We ran r2SCAN on monoclinic MoAs2 in #12 (+1.6% biaxial strain parallel to (001)) (remark: without LO-TO splitting) and found that its highest zone-center phonon frequency is 287 cm-1.